Computed values

monoclinic HfO2 in P21/c, Mn on Hf's site, charge -2, spin 5/2, about C1 symmetry, nucleus: O with 2 Hf at 1.98 to 2.05 Å and 1 Mn at 2.11 Å, 2.11 Å from the atom with the most spin by HSE06 (remark: the sign means little, as η is near 1) → e²qQ/h for ¹⁷O 0.63 MHz, nuclear quadrupole coupling asymmetry η 0.92
alpha-quartz silica, V_Si-As_Si, charge 0, spin 1/2, about C1 symmetry, nucleus: O with 1 O at 1.33 Å, part of the defect and with the most spin by r2SCAN on HSE06 geometries → e²qQ/h for ¹⁷O 20.1 MHz, site spin magnetisation (Voronoi-cell integration) 0.709 electrons
HZO in Pc, monoclinic, Fe_Hf defect, polar orthorhombic phase, Hf and Zr in alternate (001) planes, charge +2, spin 2, about C1 symmetry, nucleus: O with 1 Fe at 1.88 Å, 1 Hf at 2.16 Å and 1 Zr at 2.33 Å, 1.88 Å from the atom with the most spin by r2SCAN on HSE06 geometries (remark: a lower, rearranged state exists; the ground state is unsure; the sign means little, as η is near 1) → e²qQ/h for ¹⁷O 5.54 MHz
alpha-Al2O3 in R-3c, Ge on Al's site, charge 0, spin 1/2, about C3 symmetry, nucleus: O with 4 Al at 1.84 to 1.99 Å, 4.18 Å from the atom with the most spin, mean of 3 alike by r2SCAN on HSE06 geometries (remark: this charge is never the stable one) → e²qQ/h for ¹⁷O 2.09 MHz, site spin magnetisation (Voronoi-cell integration) 0.006 electrons
Si2N2O in Cmc21, vacancy of N next to a vacancy of Si, charge 0, spin 1/2, about C1 symmetry, nucleus: O with 2 Si at 1.63 Å, 2.62 Å from the atom with the most spin by r2SCAN on HSE06 geometries → e²qQ/h for ¹⁷O -4.94 MHz, site spin magnetisation (Voronoi-cell integration) 0.048 electrons
IGZO in P2/m, monoclinic, F_i-F_O, Ga and Zn ordered in rows, charge +2, spin 1, on the O site with 2 Ga and 2 Zn at a mean 1.99 Å, about C1 symmetry, nucleus: O with 1 Ga at 1.90 Å and 2 Zn at 2.00 Å, 6.61 Å from the atom with the most spin by r2SCAN on HSE06 geometries (remark: the defect's images may have set the spin's place) → e²qQ/h for ¹⁷O -5.61 MHz, site spin magnetisation (Voronoi-cell integration) 0.406 electrons
hexagonal La2O3 in P-3m1, vacancy of O, charge -2, spin 1, on the O site with 4 La at a mean 2.39 Å, about C3v symmetry, nucleus: O with 4 La at 2.35 to 2.48 Å, 7.78 Å from the atom with the most spin by r2SCAN on HSE06 geometries → e²qQ/h for ¹⁷O -0.50 MHz, site spin magnetisation (Voronoi-cell integration) -0.003 electrons
monoclinic ZrO2 in P21/c, Cu on Zr's site, charge -2, spin 1/2, about C1 symmetry, nucleus: O with 1 Cu at 1.94 Å and 2 Zr at 2.01 to 2.11 Å, 1.94 Å from the atom with the most spin by r2SCAN on HSE06 geometries → e²qQ/h for ¹⁷O -2.40 MHz, site spin magnetisation (Voronoi-cell integration) 0.084 electrons
beta-gallium oxide in C2/m, monoclinic, P_O defect, charge +2, spin 1/2, on the O site with 3 Ga at a mean 1.91 Å, about C1 symmetry, nucleus: O with 1 P at 1.64 Å and 2 Ga at 1.95 to 2.23 Å, 1.64 Å from the atom with the most spin by r2SCAN on HSE06 geometries (remark: this charge is never the stable one) → e²qQ/h for ¹⁷O -5.84 MHz, site spin magnetisation (Voronoi-cell integration) 0.092 electrons
wurtzite ZnO in P63mc, Si on Zn's site next to a vacancy of Zn, charge +2, spin 1, about Cs symmetry, nucleus: O with 4 Zn at 1.95 to 1.99 Å, 3.02 Å from the atom with the most spin, mean of 2 alike by r2SCAN on HSE06 geometries → e²qQ/h for ¹⁷O -0.78 MHz, site spin magnetisation (Voronoi-cell integration) 0.050 electrons
cubic yttrium oxide, V_Y defect, charge +2, spin 3/2, on the Y site with 6 O at a mean 2.28 Å, about C2 symmetry, nucleus: O with 1 O at 1.32 Å and 2 Y at 2.57 to 2.62 Å, 3.67 Å from the atom with the most spin, mean of 2 alike by DD-PBE0 on HSE06 geometries (remark: the state is in doubt; the ground state is unsure; the sign means little, as η is near 1) → e²qQ/h for ¹⁷O 15.1 MHz
zircon-type hafnium silicate, B_Si defect, charge +1, spin 1, about C2v symmetry, nucleus: O with 1 Si at 1.63 Å and 2 Hf at 2.07 to 2.39 Å, 2.82 Å from the atom with the most spin, mean of 2 alike by DD-PBE0 on HSE06 geometries (remark: a lower, rearranged state exists; the sign means little, as η is near 1) → e²qQ/h for ¹⁷O 2.80 MHz